Relaxed structures from a DFT study of CHCOH adsorbed on Al/Cu-terminated η2-CuAl(001) (axes b < c < a)

They can include metastable forms and reference structures, such as a clean host or a free molecule. Learned potentials proposed many of the starting structures, and made any amorphous part.

A slab (Al60C2Cu55H2O), relaxed in rev-vdW-DF2 with the first 80 atoms held:
120
Lattice="11.861 0 0 -5.7262 10.3872 0 0 0 27.5" pbc="T T F"
Al 3.222 1.439 6
Cu 5.719 1.651 6.026
Al -0.295 3.516 6
Cu 2.202 3.728 6.026
Al 8.048 5.594 6
Cu -1.315 5.806 6.026
Al 4.531 7.671 6
Cu 7.028 7.883 6.026
Al 1.013 9.749 6
Cu 3.511 9.961 6.026
Al 8.217 1.863 6.053
Al 4.699 3.94 6.053
Al 1.182 6.018 6.053
Al -2.335 8.095 6.053
Al 6.008 10.173 6.053
Cu 1.074 1.818 7.314
Cu 9.417 3.895 7.314
Cu 5.9 5.973 7.314
Cu 2.382 8.05 7.314
Cu -1.135 10.128 7.314
Cu 10.333 1.429 7.399
Cu 6.815 3.507 7.399
Cu 3.298 5.584 7.399
Cu -0.219 7.662 7.399
Cu -3.737 9.739 7.399
Al 5.745 1.694 8.638
Al 2.228 3.772 8.638
Al -1.29 5.849 8.638
Al 7.054 7.926 8.638
Al 3.536 10.004 8.638
Al 2.954 0.985 8.86
Al -0.563 3.063 8.86
Al 7.78 5.14 8.86
Al 4.263 7.217 8.86
Al 0.745 9.295 8.86
Al 0.163 0.276 9.083
Al 8.507 2.353 9.083
Al 4.989 4.431 9.083
Al 1.472 6.508 9.083
Al -2.046 8.586 9.083
Cu 7.436 0.541 10.321
Cu 3.919 2.618 10.321
Cu 0.401 4.696 10.321
Cu -3.116 6.773 10.321
Cu 5.227 8.851 10.321
Cu 4.834 0.152 10.406
Cu 1.317 2.229 10.406
Cu -2.201 4.307 10.406
Cu 6.143 6.384 10.406
Cu 2.625 8.462 10.406
Al 9.552 0.107 11.668
Cu 0.189 0.319 11.694
Al 2.686 0.531 11.72
Al 6.035 2.185 11.668
Cu 8.532 2.397 11.694
Al -0.832 2.608 11.72
Al 2.517 4.262 11.668
Cu 5.015 4.474 11.694
Al 7.512 4.686 11.72
Al -1 6.34 11.668
Cu 1.497 6.551 11.694
Al 3.995 6.763 11.72
Al -4.518 8.417 11.668
Cu -2.02 8.629 11.694
Al 0.477 8.841 11.72
Cu 7.404 0.486 12.982
Cu 3.886 2.564 12.982
Cu 0.369 4.641 12.982
Cu -3.148 6.718 12.982
Cu 5.195 8.796 12.982
Cu 4.802 0.097 13.067
Cu 1.284 2.175 13.067
Cu -2.233 4.252 13.067
Cu 6.111 6.33 13.067
Cu 2.593 8.407 13.067
Al 0.214 0.362 14.305
Al 8.557 2.44 14.305
Al 5.04 4.517 14.305
Al 1.523 6.595 14.305
Al -1.995 8.672 14.305
Al 5.778 1.754 14.535
Al 2.268 3.846 14.525
Al -1.225 5.88 14.538
Al 3.583 10.081 14.525
Al 7.04 7.963 14.589
Al 2.977 1.036 14.737
Al 7.785 5.145 14.694
Al 4.247 7.286 14.749
Al 0.783 9.347 14.748
Al -0.512 3.102 14.763
Cu -2.889 7.138 15.964
Cu -0.311 7.538 16.006
Cu -3.803 9.595 16.022
Cu 10.24 1.306 16.079
Cu 6.726 3.347 16.073
Cu 3.227 5.442 16.067
Cu 7.677 0.961 16.181
Cu 4.181 3.045 16.187
Cu 0.651 5.142 16.211
Cu 5.489 9.299 16.204
Al 0.579 0.969 17.126
Al 8.932 3.094 17.146
Al 5.455 5.205 17.092
Cu 7.891 5.289 17.149
Al 1.887 7.213 17.108
Cu 3.03 1.101 17.236
Al 5.462 1.212 17.273
Cu -0.476 3.234 17.276
Al 1.999 3.368 17.294
Cu 4.374 7.382 17.256
Cu 0.794 9.405 17.263
Al 3.29 9.605 17.302
Al -1.75 9.129 17.422
Al -1.476 5.556 17.468
Al 6.873 7.718 17.566
C -2.409 7.763 18.766
C -3.686 7.397 19.037
O -1.395 6.718 19.138
H -0.509 7.154 19.138
H 8.006 6.551 19.723

A slab (Al60C2Cu55H2O), relaxed in rev-vdW-DF2 with the first 80 atoms held:
120
Lattice="11.861 0 0 -5.7262 10.3872 0 0 0 27.5" pbc="T T F"
Al 3.222 1.439 6
Cu 5.719 1.651 6.026
Al -0.295 3.516 6
Cu 2.202 3.728 6.026
Al 8.048 5.594 6
Cu -1.315 5.806 6.026
Al 4.531 7.671 6
Cu 7.028 7.883 6.026
Al 1.013 9.749 6
Cu 3.511 9.961 6.026
Al 8.217 1.863 6.053
Al 4.699 3.94 6.053
Al 1.182 6.018 6.053
Al -2.335 8.095 6.053
Al 6.008 10.173 6.053
Cu 1.074 1.818 7.314
Cu 9.417 3.895 7.314
Cu 5.9 5.973 7.314
Cu 2.382 8.05 7.314
Cu -1.135 10.128 7.314
Cu 10.333 1.429 7.399
Cu 6.815 3.507 7.399
Cu 3.298 5.584 7.399
Cu -0.219 7.662 7.399
Cu -3.737 9.739 7.399
Al 5.745 1.694 8.638
Al 2.228 3.772 8.638
Al -1.29 5.849 8.638
Al 7.054 7.926 8.638
Al 3.536 10.004 8.638
Al 2.954 0.985 8.86
Al -0.563 3.063 8.86
Al 7.78 5.14 8.86
Al 4.263 7.217 8.86
Al 0.745 9.295 8.86
Al 0.163 0.276 9.083
Al 8.507 2.353 9.083
Al 4.989 4.431 9.083
Al 1.472 6.508 9.083
Al -2.046 8.586 9.083
Cu 7.436 0.541 10.321
Cu 3.919 2.618 10.321
Cu 0.401 4.696 10.321
Cu -3.116 6.773 10.321
Cu 5.227 8.851 10.321
Cu 4.834 0.152 10.406
Cu 1.317 2.229 10.406
Cu -2.201 4.307 10.406
Cu 6.143 6.384 10.406
Cu 2.625 8.462 10.406
Al 9.552 0.107 11.668
Cu 0.189 0.319 11.694
Al 2.686 0.531 11.72
Al 6.035 2.185 11.668
Cu 8.532 2.397 11.694
Al -0.832 2.608 11.72
Al 2.517 4.262 11.668
Cu 5.015 4.474 11.694
Al 7.512 4.686 11.72
Al -1 6.34 11.668
Cu 1.497 6.551 11.694
Al 3.995 6.763 11.72
Al -4.518 8.417 11.668
Cu -2.02 8.629 11.694
Al 0.477 8.841 11.72
Cu 7.404 0.486 12.982
Cu 3.886 2.564 12.982
Cu 0.369 4.641 12.982
Cu -3.148 6.718 12.982
Cu 5.195 8.796 12.982
Cu 4.802 0.097 13.067
Cu 1.284 2.175 13.067
Cu -2.233 4.252 13.067
Cu 6.111 6.33 13.067
Cu 2.593 8.407 13.067
Al 0.214 0.362 14.305
Al 8.557 2.44 14.305
Al 5.04 4.517 14.305
Al 1.523 6.595 14.305
Al -1.995 8.672 14.305
Al 5.786 1.764 14.524
Al -1.255 5.939 14.513
Al 7.088 7.997 14.531
Al 3.572 10.068 14.531
Al 2.259 3.777 14.594
Al 3.016 1.004 14.745
Al -0.574 3.105 14.721
Al 4.29 7.269 14.729
Al 7.81 5.188 14.755
Al 0.77 9.332 14.754
Cu 0.653 5.082 16.042
Cu 3.196 5.478 15.995
Cu 10.248 1.278 16.07
Cu 6.734 3.365 16.066
Cu -0.26 7.489 16.101
Cu -3.823 9.609 16.072
Cu 7.687 0.954 16.173
Cu 4.158 3.067 16.18
Cu -2.861 7.207 16.165
Cu 5.483 9.302 16.187
Al 0.62 1.062 17.114
Al 8.93 3.061 17.117
Al 5.373 5.124 17.121
Al -1.628 9.287 17.112
Cu 3.042 1.174 17.248
Cu -0.476 3.229 17.197
Cu 4.347 7.347 17.209
Al 5.508 1.3 17.295
Cu 7.869 5.29 17.255
Al -1.484 5.478 17.287
Al 6.812 7.533 17.291
Cu 0.826 9.398 17.259
Al 3.244 9.503 17.256
Al 2.082 3.564 17.625
Al 1.804 6.98 17.558
C 2.014 4.589 19.3
C 1.802 5.933 19.285
H 2.038 4.077 20.281
O 1.627 6.682 20.428
H 1.682 6.089 21.207

A slab (Al60C2Cu55H2O), relaxed in rev-vdW-DF2 with the first 80 atoms held:
120
Lattice="11.861 0 0 -5.7262 10.3872 0 0 0 27.5" pbc="T T F"
Al 3.222 1.439 6
Cu 5.719 1.651 6.026
Al -0.295 3.516 6
Cu 2.202 3.728 6.026
Al 8.048 5.594 6
Cu -1.315 5.806 6.026
Al 4.531 7.671 6
Cu 7.028 7.883 6.026
Al 1.013 9.749 6
Cu 3.511 9.961 6.026
Al 8.217 1.863 6.053
Al 4.699 3.94 6.053
Al 1.182 6.018 6.053
Al -2.335 8.095 6.053
Al 6.008 10.173 6.053
Cu 1.074 1.818 7.314
Cu 9.417 3.895 7.314
Cu 5.9 5.973 7.314
Cu 2.382 8.05 7.314
Cu -1.135 10.128 7.314
Cu 10.333 1.429 7.399
Cu 6.815 3.507 7.399
Cu 3.298 5.584 7.399
Cu -0.219 7.662 7.399
Cu -3.737 9.739 7.399
Al 5.745 1.694 8.638
Al 2.228 3.772 8.638
Al -1.29 5.849 8.638
Al 7.054 7.926 8.638
Al 3.536 10.004 8.638
Al 2.954 0.985 8.86
Al -0.563 3.063 8.86
Al 7.78 5.14 8.86
Al 4.263 7.217 8.86
Al 0.745 9.295 8.86
Al 0.163 0.276 9.083
Al 8.507 2.353 9.083
Al 4.989 4.431 9.083
Al 1.472 6.508 9.083
Al -2.046 8.586 9.083
Cu 7.436 0.541 10.321
Cu 3.919 2.618 10.321
Cu 0.401 4.696 10.321
Cu -3.116 6.773 10.321
Cu 5.227 8.851 10.321
Cu 4.834 0.152 10.406
Cu 1.317 2.229 10.406
Cu -2.201 4.307 10.406
Cu 6.143 6.384 10.406
Cu 2.625 8.462 10.406
Al 9.552 0.107 11.668
Cu 0.189 0.319 11.694
Al 2.686 0.531 11.72
Al 6.035 2.185 11.668
Cu 8.532 2.397 11.694
Al -0.832 2.608 11.72
Al 2.517 4.262 11.668
Cu 5.015 4.474 11.694
Al 7.512 4.686 11.72
Al -1 6.34 11.668
Cu 1.497 6.551 11.694
Al 3.995 6.763 11.72
Al -4.518 8.417 11.668
Cu -2.02 8.629 11.694
Al 0.477 8.841 11.72
Cu 7.404 0.486 12.982
Cu 3.886 2.564 12.982
Cu 0.369 4.641 12.982
Cu -3.148 6.718 12.982
Cu 5.195 8.796 12.982
Cu 4.802 0.097 13.067
Cu 1.284 2.175 13.067
Cu -2.233 4.252 13.067
Cu 6.111 6.33 13.067
Cu 2.593 8.407 13.067
Al 0.214 0.362 14.305
Al 8.557 2.44 14.305
Al 5.04 4.517 14.305
Al 1.523 6.595 14.305
Al -1.995 8.672 14.305
Al 2.257 3.853 14.519
Al -1.246 5.922 14.522
Al 7.094 7.986 14.541
Al 3.592 10.069 14.521
Al 5.763 1.72 14.566
Al 2.937 1.038 14.738
Al 7.828 5.193 14.715
Al 0.798 9.305 14.73
Al -0.547 3.102 14.752
Al 4.287 7.253 14.759
Cu 6.752 3.399 15.927
Cu 7.671 0.946 16.079
Cu 10.217 1.29 16.101
Cu 4.156 3.014 16.055
Cu 3.232 5.421 16.101
Cu -0.31 7.524 16.072
Cu -3.812 9.601 16.076
Cu 0.637 5.116 16.169
Cu -2.852 7.222 16.191
Cu 5.482 9.26 16.179
Al 0.578 0.978 17.115
Al 1.883 7.209 17.118
Al -1.599 9.343 17.139
Cu 7.838 5.269 17.171
Al -1.595 5.351 17.228
Cu 0.84 9.458 17.232
Cu 3.068 1.157 17.255
Cu -0.512 3.182 17.262
Al 1.994 3.371 17.284
Cu 4.343 7.33 17.274
Al 6.791 7.462 17.289
Al 3.298 9.622 17.292
Al 5.345 4.979 17.395
Al 5.6 1.401 17.481
Al 8.809 2.829 17.53
C 6.271 2.802 18.776
C 7.554 3.129 19.057
H 4.379 3.436 19.125
O 5.272 3.861 19.119
H 7.738 3.978 19.737

A slab (Al60C2Cu55H2O), relaxed in rev-vdW-DF2 with the first 80 atoms held:
120
Lattice="11.861 0 0 -5.7262 10.3872 0 0 0 27.5" pbc="T T F"
Al 3.222 1.439 6
Cu 5.719 1.651 6.026
Al -0.295 3.516 6
Cu 2.202 3.728 6.026
Al 8.048 5.594 6
Cu -1.315 5.806 6.026
Al 4.531 7.671 6
Cu 7.028 7.883 6.026
Al 1.013 9.749 6
Cu 3.511 9.961 6.026
Al 8.217 1.863 6.053
Al 4.699 3.94 6.053
Al 1.182 6.018 6.053
Al -2.335 8.095 6.053
Al 6.008 10.173 6.053
Cu 1.074 1.818 7.314
Cu 9.417 3.895 7.314
Cu 5.9 5.973 7.314
Cu 2.382 8.05 7.314
Cu -1.135 10.128 7.314
Cu 10.333 1.429 7.399
Cu 6.815 3.507 7.399
Cu 3.298 5.584 7.399
Cu -0.219 7.662 7.399
Cu -3.737 9.739 7.399
Al 5.745 1.694 8.638
Al 2.228 3.772 8.638
Al -1.29 5.849 8.638
Al 7.054 7.926 8.638
Al 3.536 10.004 8.638
Al 2.954 0.985 8.86
Al -0.563 3.063 8.86
Al 7.78 5.14 8.86
Al 4.263 7.217 8.86
Al 0.745 9.295 8.86
Al 0.163 0.276 9.083
Al 8.507 2.353 9.083
Al 4.989 4.431 9.083
Al 1.472 6.508 9.083
Al -2.046 8.586 9.083
Cu 7.436 0.541 10.321
Cu 3.919 2.618 10.321
Cu 0.401 4.696 10.321
Cu -3.116 6.773 10.321
Cu 5.227 8.851 10.321
Cu 4.834 0.152 10.406
Cu 1.317 2.229 10.406
Cu -2.201 4.307 10.406
Cu 6.143 6.384 10.406
Cu 2.625 8.462 10.406
Al 9.552 0.107 11.668
Cu 0.189 0.319 11.694
Al 2.686 0.531 11.72
Al 6.035 2.185 11.668
Cu 8.532 2.397 11.694
Al -0.832 2.608 11.72
Al 2.517 4.262 11.668
Cu 5.015 4.474 11.694
Al 7.512 4.686 11.72
Al -1 6.34 11.668
Cu 1.497 6.551 11.694
Al 3.995 6.763 11.72
Al -4.518 8.417 11.668
Cu -2.02 8.629 11.694
Al 0.477 8.841 11.72
Cu 7.404 0.486 12.982
Cu 3.886 2.564 12.982
Cu 0.369 4.641 12.982
Cu -3.148 6.718 12.982
Cu 5.195 8.796 12.982
Cu 4.802 0.097 13.067
Cu 1.284 2.175 13.067
Cu -2.233 4.252 13.067
Cu 6.111 6.33 13.067
Cu 2.593 8.407 13.067
Al 0.214 0.362 14.305
Al 8.557 2.44 14.305
Al 5.04 4.517 14.305
Al 1.523 6.595 14.305
Al -1.995 8.672 14.305
Al 5.782 1.779 14.537
Al 7.113 8.002 14.533
Al 3.573 10.06 14.525
Al -0.576 3.035 14.635
Al 2.317 3.769 14.558
Al -1.345 5.893 14.594
Al 4.296 7.265 14.748
Al 0.78 9.363 14.731
Al 3.021 1.007 14.77
Al 7.777 5.223 14.79
Cu 0.609 5.018 15.822
Cu 10.232 1.262 16.049
Cu 3.18 5.471 16.036
Cu -0.282 7.55 15.951
Cu 6.753 3.373 16.095
Cu -3.825 9.61 16.093
Cu 7.684 0.96 16.18
Cu 5.47 9.266 16.188
Cu 4.159 3.11 16.279
Cu -2.764 7.213 16.333
Al 0.582 1.046 17.115
Al 8.964 3.084 17.135
Cu -0.507 3.219 17.072
Al 5.426 5.155 17.12
Al -1.626 9.316 17.128
Cu 0.82 9.398 17.243
Cu 3.005 1.22 17.284
Al 5.504 1.299 17.306
Cu 7.991 5.3 17.308
Cu 4.292 7.328 17.264
Al 6.826 7.519 17.295
Al 3.244 9.516 17.263
Al 1.662 6.961 17.423
Al 1.933 3.616 17.504
Al -1.081 5.618 17.607
C 0.505 5.903 18.941
C 1.482 4.903 19.076
H 0.367 6.526 19.843
H 2.852 4.191 20.219
O 2.153 4.872 20.256

A slab (Al60C2Cu55H2O), relaxed in rev-vdW-DF2 with the first 80 atoms held:
120
Lattice="11.861 0 0 -5.7262 10.3872 0 0 0 27.5" pbc="T T F"
Al 3.222 1.439 6
Cu 5.719 1.651 6.026
Al -0.295 3.516 6
Cu 2.202 3.728 6.026
Al 8.048 5.594 6
Cu -1.315 5.806 6.026
Al 4.531 7.671 6
Cu 7.028 7.883 6.026
Al 1.013 9.749 6
Cu 3.511 9.961 6.026
Al 8.217 1.863 6.053
Al 4.699 3.94 6.053
Al 1.182 6.018 6.053
Al -2.335 8.095 6.053
Al 6.008 10.173 6.053
Cu 1.074 1.818 7.314
Cu 9.417 3.895 7.314
Cu 5.9 5.973 7.314
Cu 2.382 8.05 7.314
Cu -1.135 10.128 7.314
Cu 10.333 1.429 7.399
Cu 6.815 3.507 7.399
Cu 3.298 5.584 7.399
Cu -0.219 7.662 7.399
Cu -3.737 9.739 7.399
Al 5.745 1.694 8.638
Al 2.228 3.772 8.638
Al -1.29 5.849 8.638
Al 7.054 7.926 8.638
Al 3.536 10.004 8.638
Al 2.954 0.985 8.86
Al -0.563 3.063 8.86
Al 7.78 5.14 8.86
Al 4.263 7.217 8.86
Al 0.745 9.295 8.86
Al 0.163 0.276 9.083
Al 8.507 2.353 9.083
Al 4.989 4.431 9.083
Al 1.472 6.508 9.083
Al -2.046 8.586 9.083
Cu 7.436 0.541 10.321
Cu 3.919 2.618 10.321
Cu 0.401 4.696 10.321
Cu -3.116 6.773 10.321
Cu 5.227 8.851 10.321
Cu 4.834 0.152 10.406
Cu 1.317 2.229 10.406
Cu -2.201 4.307 10.406
Cu 6.143 6.384 10.406
Cu 2.625 8.462 10.406
Al 9.552 0.107 11.668
Cu 0.189 0.319 11.694
Al 2.686 0.531 11.72
Al 6.035 2.185 11.668
Cu 8.532 2.397 11.694
Al -0.832 2.608 11.72
Al 2.517 4.262 11.668
Cu 5.015 4.474 11.694
Al 7.512 4.686 11.72
Al -1 6.34 11.668
Cu 1.497 6.551 11.694
Al 3.995 6.763 11.72
Al -4.518 8.417 11.668
Cu -2.02 8.629 11.694
Al 0.477 8.841 11.72
Cu 7.404 0.486 12.982
Cu 3.886 2.564 12.982
Cu 0.369 4.641 12.982
Cu -3.148 6.718 12.982
Cu 5.195 8.796 12.982
Cu 4.802 0.097 13.067
Cu 1.284 2.175 13.067
Cu -2.233 4.252 13.067
Cu 6.111 6.33 13.067
Cu 2.593 8.407 13.067
Al 0.214 0.362 14.305
Al 8.557 2.44 14.305
Al 5.04 4.517 14.305
Al 1.523 6.595 14.305
Al -1.995 8.672 14.305
Al 2.28 3.839 14.53
Al -1.251 5.916 14.531
Al 7.088 8.001 14.527
Al 3.603 10.027 14.549
Al 5.727 1.746 14.573
Al 2.943 1.052 14.749
Al -0.537 3.118 14.753
Al 7.815 5.187 14.753
Al 4.325 7.247 14.757
Al 0.762 9.331 14.784
Cu 7.659 0.912 15.919
Cu 10.244 1.298 16.064
Cu 6.745 3.361 16.07
Cu 3.224 5.446 16.066
Cu -0.309 7.511 16.084
Cu -3.826 9.605 16.062
Cu 0.668 5.126 16.17
Cu -2.869 7.21 16.167
Cu 5.48 9.331 16.245
Cu 4.228 3.072 16.261
Al 0.621 1.016 17.111
Al 8.911 3.034 17.138
Al 5.417 5.186 17.118
Al 1.919 7.241 17.109
Al -1.637 9.321 17.11
Cu 3.113 1.146 17.246
Cu -0.472 3.219 17.26
Al 2.018 3.384 17.31
Cu 7.874 5.293 17.261
Al -1.52 5.458 17.297
Cu 4.333 7.433 17.262
Al 6.818 7.554 17.311
Cu 0.791 9.409 17.317
Al 3.312 9.785 17.442
Al 5.667 1.391 17.49
C 6.617 0.442 18.968
C 2.147 10.227 19.053
H 6.004 0.297 19.877
H 3.285 9.174 20.212
O 2.415 9.613 20.259
